{"compound": "LaAu4Ge2", "space_group": "Cmmm", "method": "DFT (r2SCAN)", "400–700 nm absorption cross section per volume of a sphere in water in the small-particle limit [μm²/μm³]": 18, "700–1350 nm absorption cross section per volume of a sphere in water in the small-particle limit [μm²/μm³]": 5.6}
{"compound": "PdPt12Sn3", "space_group": "P4/mmm", "method": "DFT (r2SCAN)", "400–700 nm absorption cross section per volume of a sphere in water in the small-particle limit [μm²/μm³]": 12, "700–1350 nm absorption cross section per volume of a sphere in water in the small-particle limit [μm²/μm³]": 3.5}